At the LAK on r2SCAN geometries level, an O atom (bonded to 1 In and 2 Ga; 2.56 Å from the defect) at an O vacancy (charge +2; the missing O was bonded to 4 In; nearest metals In at 2.3 Å, In at 2.4 Å, In at 2.5 Å, In at 2.6 Å and Ga at 3.5 Å) in amorphous In-Ga-Zn oxide (In:Ga:Zn = 3:1:2) (remark: such values missed their lab check; a learned potential made the glass) shows a C_Q (e²qQ/h) of ¹⁷O of 5.48 MHz. According to HSE06 on r2SCAN geometries, an O atom (bonded to 4 Zn; 3.29 Å from the defect) at an O vacancy (charge 0; the missing O was bonded to 1 In and 3 Zn; nearest metals In at 2.1 Å, Zn at 2.2 Å, Zn at 2.5 Å, Zn at 2.7 Å and Zn at 3.1 Å) in amorphous In-Zn oxide (In:Zn = 1:5) (remark: such values missed their lab check; a learned potential made the glass; it may ionize in a larger cell) has a C_Q (e²qQ/h) of ¹⁷O of 2.45 MHz. At the HSE06 on r2SCAN geometries level, an O atom (bonded to 1 In, 2 Ga and 1 Zn; 2.57 Å from the defect) at an O vacancy with one H 3.5 Å away (charge -1; as H on metal; the missing O was bonded to 2 In and 1 Zn; the metals nearest to the vacant site are In at 1.6 Å, Zn at 1.7 Å, Zn at 1.8 Å, In at 3.6 Å and Zn at 4.0 Å) in amorphous In-Ga-Zn oxide (In:Ga:Zn = 2:1:2) (remark: such values missed their lab check; a learned potential made the glass; metals trap two of the electrons, and in HSE06 such forms are almost never as stable as charge +1) shows a C_Q (e²qQ/h) of ¹⁷O of 1.87 MHz. At the LAK on r2SCAN geometries level, an O atom (bonded to 2 Ga and 2 Zn; 2.89 Å from the defect) at interstitial H (charge +1; as a hydroxyl; nearest metals Zn at 2.4 Å, Ga at 2.5 Å, In at 2.7 Å, Zn at 2.8 Å and Zn at 2.9 Å) in amorphous In-Ga-Zn oxide (In:Ga:Zn = 1:2:1) (remark: such values missed their lab check; a learned potential made the glass) shows a C_Q (e²qQ/h) of ¹⁷O of 2.96 MHz. According to HSE06 on r2SCAN geometries, an O atom (bonded to 4 Zn at 1.89 to 2.04 Å) in amorphous In-Zn oxide (In:Zn = 1:3) (defect-free, quenched sample 7) (remark: such values missed their lab check; a learned potential made the glass) has a C_Q (e²qQ/h) of ¹⁷O of 3.88 MHz. According to HSE06 on r2SCAN geometries, an O atom (bonded to 1 Ga and 2 Zn; 3.82 Å from the defect) at an O vacancy holding one H (charge +1; as H on metal; the missing O was bonded to 1 In and 2 Ga; nearest metals Ga at 1.8 Å, In at 1.9 Å, Ga at 2.8 Å, Ga at 3.3 Å and Ga at 3.4 Å) in amorphous indium gallium zinc oxide with an atomic ratio of In:Ga:Zn = 2:3:1 (remark: such values missed their lab check; a learned potential made the glass) has a C_Q (e²qQ/h) of ¹⁷O of 4.73 MHz. According to HSE06 on r2SCAN geometries, an O atom (bonded to 2 Ga and 1 Zn; 2.66 Å from the defect) at an O vacancy (charge +2; the missing O was bonded to 1 In and 2 Ga; nearest metals In at 2.2 Å, Ga at 2.4 Å, Ga at 2.8 Å, Ga at 2.9 Å and Zn at 3.0 Å) in amorphous indium gallium zinc oxide with an atomic ratio of In:Ga:Zn = 1:3:2 (remark: such values missed their lab check; a learned potential made the glass) has a C_Q (e²qQ/h) of ¹⁷O of 3.88 MHz. At the DFT-r2SCAN level, an O atom (bonded to 3 In at 2.02 to 2.12 Å) in amorphous In₂O₃ (a-In₂O₃) (undefected host, quenched structure no. 7) (remark: such values missed their lab check; a learned potential made the glass) shows a C_Q (e²qQ/h) of ¹⁷O of 5.33 MHz and an EFG asymmetry parameter η of 0.54.